Simulation summary

| Crystal | Symmetry | System | Functional | Remark | Result |
|---|---|---|---|---|---|
| Ru (ruthenium) | - | (10-10) film, ~9 Å thick, outermost Ru replaced by Co | DFT-PBE | - | net magnetic moment μ 0.49 μ_B/atom |
| MgAg3 | Imm2 | - | DFT-PBE | - | formation energy -0.13 eV atom⁻¹ |
| In2GaSeS3 | P3m1 | - | PET-MAD-S 1.6 (machine-learned potential) | doubtful: it includes the strain energy of another functional's geometry | formation energy -0.65 eV atom⁻¹ |
| ordered ZnS0.5Se0.5 | P63mc | P_S defect, P doping level: 25% | DFT (LDA) | - | calculated maximum gap around the Fermi energy 0.436 eV; calculated ε(lowest unoccupied) − ε(highest occupied) 0.000 eV |